Computed values

We ran LDA on ordered TaVGe0.5Si0.5 (space group No. 99) and found that its N(E) within ~0.2 eV of EF is 0.561 states/eV per atom.

When Pt5Au (space group No. 123) (at 10 GPa) is calculated with PBEsol, the N(E) within ~0.2 eV of EF is 1.424 states/eV per atom.

We ran HSE06 on C15 NbCo2 (space group Fd-3m) (+3% biaxial strain in the (001) plane, other dimensions held) and found that its N(E) within ~0.2 eV of EF is 0.886 states/eV per atom, its elastic strain energy is 36.42 meV per atom and its half-trace of the in-plane stress tensor (compression negative) is 14.85 GPa.

We ran HSE06 on MgAgZn (space group No. 187) and found that its N(E) within ~0.2 eV of EF is 0.253 states/eV per atom, its average vF is 11.39 10⁵ m/s, its Hill shear modulus is 32.45 GPa, its Young's modulus (Voigt–Reuss–Hill average) is 83.28 GPa, its second-order elastic constant C11 is 137.2 GPa and its second-order elastic constant C12 is 60.92 GPa.